Computed values

a-Al₂O₃ (7.2 OH/nm²), O atom (bonded to H and C, and to Al of the surface) of intact adsorbed BuOH, adsorbed at a surface density of 0.90 × 10¹⁴ per cm²; r²SCAN on r²SCAN+rVV10 geometries (remark: one small patch, and a learned potential made the glass; the surface is metastable, as it has a lower form); initial-state Bader charge of O (no core hole): -1.25 e; O Bader charge (core-hole state, incl. hole charge): -0.94 e; extra electrons in the adsorbate's Bader volumes with the core hole relative to the ground state (overestimate of charge transfer): 0.12
Al(Me-amd)I2(ads) → AlI₂(ads) + Me-amd(ads) on CoAl(110) (Al/Co-terminated), Me-amd: N,N'-dimethylacetamidinate; optB88-vdW//rev-vdW-DF2 (remark: the same calculation in rev-vdW-DF2 missed its lab check; close to its periodic image, so may depend on the cell's size; only an estimate, as no saddle converged; further bonds break past the saddle); energy of the activated complex relative to the reactant in the gas phase: -0.69 eV